{"formula": "a-InGaZnO₄ (low density, 5.53 g/cc)", "case": "In atom (neighbours O at 2.06, 2.13, 2.18, 2.21, 2.22 and 2.33 Å; nearest metal Ga at 3.02 Å; 3.66 Å from the defect) at an O vacancy holding one H (charge 0; as H on metal; the missing O was bonded to 3 In and 1 Ga; nearest metals Ga at 1.9 Å, In at 2.6 Å, In at 2.6 Å, In at 3.2 Å and Ga at 3.2 Å)", "xc": "LAK on r²SCAN geometries", "remark": "a learned potential made the glass; this form is never the stable one in HSE06", "net s spin on the atom (in its PAW sphere) [electrons]": 0.001, "net p spin on the atom (in its PAW sphere) [electrons]": 0.001, "net d spin on the atom (in its PAW sphere) [electrons]": 0.001}
{"formula": "In-Ga-Zn oxide (amorphous, 2:1:3 metal atomic ratio)", "case": "O atom (neighbours Zn at 1.94 Å (which has 4 O), Zn at 1.98 Å (4 O), Zn at 1.98 Å (4 O), Zn at 2.07 Å (4 O); 2.52 Å from the defect) at interstitial H (charge 0; as H on metal; nearest metals Zn at 1.7 Å, Zn at 1.8 Å, Zn at 2.1 Å, Zn at 3.5 Å and Ga at 3.5 Å)", "xc": "HSE06 on r²SCAN geometries", "remark": "a learned potential made the glass; the structure isn't a minimum in HSE06; this form is never the stable one in HSE06", "net s spin on the atom (in its PAW sphere) [electrons]": 0.003, "net p spin on the atom (in its PAW sphere) [electrons]": 0.138}
{"formula": "In-Ga-Zn oxide (amorphous, 5:1:3 metal atomic ratio)", "case": "O atom (neighbours In at 2.11 Å (which has 5 O), In at 2.14 Å (5 O), In at 2.14 Å (5 O); 2.38 Å from the defect) at an O vacancy (charge +1; the missing O was bonded to 3 In and 1 Zn; nearest metals Zn at 1.8 Å, In at 2.1 Å, In at 2.2 Å, In at 2.8 Å and Zn at 3.0 Å)", "xc": "r2SCAN", "remark": "a learned potential made the glass; it may ionize in a larger cell; this form is never the stable one in HSE06", "net s spin on the atom (in its PAW sphere) [electrons]": 0.007, "net p spin on the atom (in its PAW sphere) [electrons]": 0.031}
{"formula": "Ga₂O₃ in the amorphous state", "case": "O atom (neighbours Ga at 1.90 Å (which has 4 O), Ga at 1.92 Å (4 O), Ga at 1.97 Å (5 O); 2.55 Å from the defect) at an O vacancy (charge +1; the missing O was bonded to 3 Ga; nearest metals Ga at 1.7 Å, Ga at 1.9 Å, Ga at 2.1 Å, Ga at 3.0 Å and Ga at 3.5 Å)", "xc": "LAK on r²SCAN geometries", "remark": "a learned potential made the glass; this form is never the stable one in HSE06", "net s spin on the atom (in its PAW sphere) [electrons]": 0.010, "net p spin on the atom (in its PAW sphere) [electrons]": 0.045}
{"formula": "In-Ga-Zn oxide (amorphous, 2:1:1 metal atomic ratio)", "case": "Ga atom (neighbours O at 1.81, 1.88 and 1.90 Å; nearest metal Zn at 3.14 Å; 1.75 Å from the defect) with the most spin in its sphere at an O vacancy (charge +1; the missing O was bonded to 1 In and 2 Ga; nearest metals Ga at 1.8 Å, In at 2.0 Å, Ga at 2.2 Å, Zn at 3.4 Å and In at 3.6 Å)", "xc": "LAK on r²SCAN geometries", "remark": "a learned potential made the glass; this form is never the stable one in HSE06", "net s spin on the atom (in its PAW sphere) [electrons]": 0.093, "net p spin on the atom (in its PAW sphere) [electrons]": 0.104, "net d spin on the atom (in its PAW sphere) [electrons]": 0.004}
{"formula": "In-Ga-Zn oxide (amorphous, 2:2:1 metal atomic ratio)", "case": "H atom (neighbours Zn at 1.66 Å (which has 4 O), Ga at 1.92 Å (4 O); nearest O at 2.10 and 2.51 Å) with the most spin in its sphere at interstitial H (charge 0; as H on metal; nearest metals Zn at 1.7 Å, Ga at 1.9 Å, In at 2.9 Å, Ga at 3.1 Å and In at 3.1 Å)", "xc": "HSE06 on r²SCAN geometries", "remark": "a learned potential made the glass; the structure isn't a minimum in HSE06; this form is never the stable one in HSE06", "net s spin on the atom (in its PAW sphere) [electrons]": 0.198}
{"formula": "non-crystalline In-Zn oxide of metal composition In:Zn = 1:5", "case": "H atom (neighbours Zn at 1.67 Å (which has 4 O), Zn at 1.72 Å (3 O); nearest O at 2.33 and 2.37 Å) at interstitial H (charge 0; as H on metal; nearest metals Zn at 1.7 Å, Zn at 1.7 Å, Zn at 2.5 Å, Zn at 2.9 Å and Zn at 3.0 Å)", "xc": "LAK on r²SCAN geometries", "remark": "a learned potential made the glass; the structure isn't a minimum in HSE06; this form is never the stable one in HSE06", "net s spin on the atom (in its PAW sphere) [electrons]": 0.139}
{"formula": "non-crystalline Ga-Zn oxide of metal composition Ga:Zn = 1:1", "case": "O atom (neighbours Ga at 1.80 Å (which has 4 O), Ga at 1.81 Å (3 O); 3.43 Å from the defect) at an O vacancy holding one H (charge 0; as H on metal; the missing O was bonded to 1 Ga and 3 Zn; nearest metals Zn at 1.7 Å, Zn at 2.0 Å, Ga at 2.2 Å, Zn at 2.7 Å and Ga at 3.3 Å)", "xc": "LAK on r²SCAN geometries", "remark": "a learned potential made the glass; this form is never the stable one in HSE06", "net s spin on the atom (in its PAW sphere) [electrons]": 0.004, "net p spin on the atom (in its PAW sphere) [electrons]": 0.100}
{"formula": "In-Ga-Zn oxide (amorphous, 1:3:2 metal atomic ratio)", "case": "O atom (neighbours Ga at 1.90 Å (which has 4 O), Zn at 2.07 Å (3 O), In at 2.08 Å (6 O), In at 2.42 Å (5 O); 3.24 Å from the defect) at an O vacancy (charge +1; the missing O was bonded to 2 In, 1 Ga and 1 Zn; nearest metals In at 2.1 Å, Zn at 2.2 Å, In at 2.4 Å, Ga at 3.0 Å and Zn at 3.1 Å)", "xc": "r2SCAN", "remark": "a learned potential made the glass; this form is never the stable one in HSE06", "net s spin on the atom (in its PAW sphere) [electrons]": 0.009, "net p spin on the atom (in its PAW sphere) [electrons]": 0.046}
{"formula": "In-Ga-Zn oxide (amorphous, 1:2:1 metal atomic ratio)", "case": "Zn atom (neighbours O at 1.88, 1.92 and 2.00 Å; nearest metal Ga at 3.10 Å; 2.35 Å from the defect) at an O vacancy (charge +1; the missing O was bonded to 1 In, 1 Ga and 1 Zn; nearest metals Ga at 1.9 Å, Zn at 2.3 Å, In at 2.5 Å, Ga at 3.2 Å and Zn at 3.2 Å)", "xc": "r2SCAN", "remark": "a learned potential made the glass; this form is never the stable one in HSE06", "net s spin on the atom (in its PAW sphere) [electrons]": 0.003, "net p spin on the atom (in its PAW sphere) [electrons]": 0.003, "net d spin on the atom (in its PAW sphere) [electrons]": 0.005}
{"formula": "non-crystalline In-Ga oxide of metal composition In:Ga = 1:5", "case": "Ga atom (neighbours O at 1.88, 1.89, 1.90, 1.95 and 2.01 Å; nearest metal Ga at 2.83 Å; 4.64 Å from the defect) at interstitial H (charge 0; as a hydroxyl; nearest metals Ga at 2.1 Å, Ga at 2.4 Å, In at 2.7 Å, Ga at 2.7 Å and Ga at 3.3 Å)", "xc": "r2SCAN", "remark": "a learned potential made the glass; this form is never the stable one in HSE06", "net s spin on the atom (in its PAW sphere) [electrons]": 0.005, "net p spin on the atom (in its PAW sphere) [electrons]": 0.004, "net d spin on the atom (in its PAW sphere) [electrons]": 0.002}
{"formula": "amorphous Ga-Zn oxide (Ga:Zn = 5:1)", "case": "Ga atom (neighbours O at 1.83, 1.84, 1.86 and 1.88 Å; nearest metal Zn at 2.93 Å; 4.13 Å from the defect) at an O vacancy (charge +1; the missing O was bonded to 2 Ga and 1 Zn; nearest metals Ga at 1.6 Å, Zn at 2.0 Å, Ga at 2.5 Å, Ga at 2.8 Å and Ga at 3.2 Å)", "xc": "LAK on r²SCAN geometries", "remark": "a learned potential made the glass; this form is never the stable one in HSE06", "net s spin on the atom (in its PAW sphere) [electrons]": 0.003, "net p spin on the atom (in its PAW sphere) [electrons]": 0.003, "net d spin on the atom (in its PAW sphere) [electrons]": 0.001}
{"formula": "non-crystalline In-Zn oxide of metal composition In:Zn = 1:3", "case": "H atom (neighbours Zn at 1.76 Å (which has 4 O), Zn at 1.80 Å (4 O); nearest O at 2.29 and 2.41 Å) with the most spin in its sphere at interstitial H (charge 0; as H on metal; nearest metals Zn at 1.8 Å, Zn at 1.8 Å, Zn at 2.4 Å, Zn at 3.0 Å and Zn at 3.1 Å)", "xc": "HSE06 on r²SCAN geometries", "remark": "a learned potential made the glass; the structure isn't a minimum in HSE06; this form is never the stable one in HSE06", "net s spin on the atom (in its PAW sphere) [electrons]": 0.212}
{"formula": "In-Ga-Zn oxide (amorphous, 1:3:6 metal atomic ratio)", "case": "Zn atom (neighbours O at 1.87, 1.96 and 1.98 Å; nearest metal Ga at 3.02 Å; 1.94 Å from the defect) with the most spin in its sphere at an O vacancy (charge +1; the missing O was bonded to 1 In, 2 Ga and 1 Zn; nearest metals Ga at 1.7 Å, Zn at 1.9 Å, In at 2.5 Å, Ga at 2.7 Å and Ga at 3.0 Å)", "xc": "r2SCAN", "remark": "a learned potential made the glass; it may ionize in a larger cell; this form is never the stable one in HSE06", "net s spin on the atom (in its PAW sphere) [electrons]": 0.049, "net p spin on the atom (in its PAW sphere) [electrons]": 0.038, "net d spin on the atom (in its PAW sphere) [electrons]": 0.003}
{"formula": "non-crystalline Ga-Zn oxide of metal composition Ga:Zn = 1:5", "case": "H atom (neighbours Ga at 1.60 Å (which has 3 O), Zn at 2.14 Å (4 O), Zn at 2.25 Å (3 O); nearest O at 2.59 and 2.68 Å) at an O vacancy holding one H (charge 0; as H on metal; the missing O was bonded to 1 Ga and 3 Zn; nearest metals Ga at 1.7 Å, Zn at 2.2 Å, Zn at 2.3 Å, Zn at 2.7 Å and Zn at 3.3 Å)", "xc": "LAK on r²SCAN geometries", "remark": "a learned potential made the glass; it may ionize in a larger cell; this form is never the stable one in HSE06", "net s spin on the atom (in its PAW sphere) [electrons]": 0.002}
{"formula": "non-crystalline Ga-Zn oxide of metal composition Ga:Zn = 1:2", "case": "Zn atom (neighbours O at 1.94, 1.95, 1.96 and 1.97 Å; nearest metal Ga at 2.95 Å; 5.21 Å from the defect) at an O vacancy holding one H (charge 0; as H on metal; the missing O was bonded to 1 Ga and 3 Zn; nearest metals Ga at 2.0 Å, Zn at 2.0 Å, Zn at 2.3 Å, Zn at 2.6 Å and Ga at 3.5 Å)", "xc": "LAK on r²SCAN geometries", "remark": "a learned potential made the glass; this form is never the stable one in HSE06", "net s spin on the atom (in its PAW sphere) [electrons]": 0.004, "net p spin on the atom (in its PAW sphere) [electrons]": 0.004, "net d spin on the atom (in its PAW sphere) [electrons]": 0.002}
{"formula": "In-Ga-Zn oxide (amorphous, 3:1:1 metal atomic ratio)", "case": "In atom (neighbours O at 2.04, 2.06, 2.12 and 2.21 Å; H at 1.89 Å; nearest metal Zn at 3.01 Å; 1.89 Å from the defect) at interstitial H (charge 0; as H on metal; nearest metals Zn at 1.7 Å, In at 1.9 Å, In at 3.4 Å, In at 3.5 Å and Zn at 3.6 Å)", "xc": "HSE06 on r²SCAN geometries", "remark": "a learned potential made the glass; the structure isn't a minimum in HSE06; this form is never the stable one in HSE06", "net s spin on the atom (in its PAW sphere) [electrons]": -0.004, "net p spin on the atom (in its PAW sphere) [electrons]": 0.012, "net d spin on the atom (in its PAW sphere) [electrons]": 0.018}
{"formula": "non-crystalline In-Ga oxide of metal composition In:Ga = 1:2", "case": "O atom (neighbours In at 2.08 Å (which has 5 O), In at 2.13 Å (4 O), In at 2.23 Å (6 O); 3.17 Å from the defect) at an O vacancy (charge +1; the missing O was bonded to 1 In and 2 Ga; nearest metals Ga at 1.7 Å, In at 2.1 Å, Ga at 2.5 Å, In at 3.1 Å and Ga at 3.6 Å)", "xc": "HSE06 on r²SCAN geometries", "remark": "a learned potential made the glass; this form is never the stable one in HSE06", "net s spin on the atom (in its PAW sphere) [electrons]": 0.003, "net p spin on the atom (in its PAW sphere) [electrons]": 0.047}
{"formula": "In-Ga-Zn oxide (amorphous, 3:2:1 metal atomic ratio)", "case": "O atom (neighbours In at 2.10 Å (which has 5 O), In at 2.12 Å (5 O), In at 2.24 Å (6 O), In at 2.49 Å (5 O); 2.94 Å from the defect) at an O vacancy (charge +1; the missing O was bonded to 3 In; nearest metals In at 2.1 Å, In at 2.4 Å, In at 3.2 Å, In at 3.3 Å and Ga at 3.5 Å)", "xc": "LAK on r²SCAN geometries", "remark": "a learned potential made the glass; it may ionize in a larger cell; this form is never the stable one in HSE06", "net s spin on the atom (in its PAW sphere) [electrons]": 0.009, "net p spin on the atom (in its PAW sphere) [electrons]": 0.025}
{"formula": "In-Ga-Zn oxide (amorphous, 5:1:6 metal atomic ratio)", "case": "O atom (neighbours Ga at 1.80 Å (which has 3 O), Zn at 2.10 Å (4 O), In at 2.32 Å (6 O), In at 2.34 Å (6 O); 2.58 Å from the defect) at an O vacancy (charge +1; the missing O was bonded to 1 In, 1 Ga and 2 Zn; nearest metals Ga at 1.7 Å, Zn at 1.8 Å, Zn at 2.0 Å, In at 2.6 Å and Zn at 3.3 Å)", "xc": "HSE06 on r²SCAN geometries", "remark": "a learned potential made the glass; this form is never the stable one in HSE06", "net s spin on the atom (in its PAW sphere) [electrons]": 0.003, "net p spin on the atom (in its PAW sphere) [electrons]": 0.050}
{"formula": "non-crystalline In-Ga oxide of metal composition In:Ga = 1:1", "case": "O atom (neighbours In at 2.14 Å (which has 6 O), In at 2.16 Å (4 O), In at 2.21 Å (5 O); 2.85 Å from the defect) at an O vacancy (charge +1; the missing O was bonded to 2 In and 1 Ga; nearest metals In at 2.1 Å, In at 2.3 Å, Ga at 3.3 Å, In at 3.4 Å and In at 3.6 Å)", "xc": "LAK on r²SCAN geometries", "remark": "a learned potential made the glass; it may ionize in a larger cell; this form is never the stable one in HSE06", "net s spin on the atom (in its PAW sphere) [electrons]": 0.007, "net p spin on the atom (in its PAW sphere) [electrons]": 0.052}
{"formula": "In-Ga-Zn oxide (amorphous, 1:1:2 metal atomic ratio)", "case": "In atom (neighbours O at 2.04, 2.12, 2.13, 2.30, 2.36 and 2.38 Å; nearest metal Zn at 2.99 Å; 3.72 Å from the defect) at an O vacancy (charge +1; the missing O was bonded to 1 In and 3 Zn; nearest metals Zn at 1.9 Å, In at 1.9 Å, Zn at 2.3 Å, Zn at 2.5 Å and Zn at 3.5 Å)", "xc": "LAK on r²SCAN geometries", "remark": "a learned potential made the glass; this form is never the stable one in HSE06", "net s spin on the atom (in its PAW sphere) [electrons]": 0.000, "net p spin on the atom (in its PAW sphere) [electrons]": 0.000, "net d spin on the atom (in its PAW sphere) [electrons]": 0.001}
{"formula": "non-crystalline Ga-Zn oxide of metal composition Ga:Zn = 2:1", "case": "Ga atom (neighbours O at 1.82, 1.95, 1.96, 2.01 and 2.10 Å; nearest metal Ga at 3.00 Å; 5.12 Å from the defect) at an O vacancy (charge +1; the missing O was bonded to 3 Ga; nearest metals Ga at 1.7 Å, Ga at 2.4 Å, Zn at 3.3 Å, Zn at 3.4 Å and Ga at 3.5 Å)", "xc": "r2SCAN", "remark": "a learned potential made the glass; this form is never the stable one in HSE06", "net s spin on the atom (in its PAW sphere) [electrons]": 0.001, "net p spin on the atom (in its PAW sphere) [electrons]": 0.001, "net d spin on the atom (in its PAW sphere) [electrons]": 0.000}
{"formula": "In-Ga-Zn oxide (amorphous, 10:1:1 metal atomic ratio)", "case": "In atom (neighbours O at 2.04, 2.05 and 2.09 Å; nearest metal Ga at 3.31 Å; 1.66 Å from the defect) with the most spin in its sphere at an O vacancy (charge +1; the missing O was bonded to 3 In; nearest metals In at 1.7 Å, In at 2.2 Å, In at 2.3 Å, In at 3.2 Å and In at 3.6 Å)", "xc": "HSE06 on r²SCAN geometries", "remark": "a learned potential made the glass; this form is never the stable one in HSE06", "net s spin on the atom (in its PAW sphere) [electrons]": 0.129, "net p spin on the atom (in its PAW sphere) [electrons]": 0.096, "net d spin on the atom (in its PAW sphere) [electrons]": 0.005}
{"formula": "In-Ga-Zn oxide (amorphous, 4:2:3 metal atomic ratio)", "case": "O atom (neighbours In at 2.12 Å (which has 6 O), In at 2.15 Å (4 O), In at 2.16 Å (5 O), In at 2.27 Å (6 O); 2.86 Å from the defect) at an O vacancy (charge +1; the missing O was bonded to 2 In and 1 Zn; nearest metals In at 2.0 Å, Zn at 2.1 Å, In at 2.2 Å, Ga at 3.5 Å and In at 3.5 Å)", "xc": "r2SCAN", "remark": "a learned potential made the glass; it may ionize in a larger cell; this form is never the stable one in HSE06", "net s spin on the atom (in its PAW sphere) [electrons]": 0.006, "net p spin on the atom (in its PAW sphere) [electrons]": 0.031}